First-principles data

| Crystal | Symmetry | System | Method | Remark | Effective activation energy for Mo interstitial-mediated diffusion in the basal plane at 300 °C (formation + migration) [eV] | Effective activation energy for Si interstitial-mediated diffusion in the basal plane at 300 °C (formation + migration) [eV] |
|---|---|---|---|---|---|---|
| tetragonal pentamolybdenum trisilicide | I4/mcm, #140 | 0.2 at.% excess Mo | RPBE + dilute-defect thermodynamics | the same calculation in r2SCAN missed its lab check on diffusion in compounds | 6.01 | 6.49 |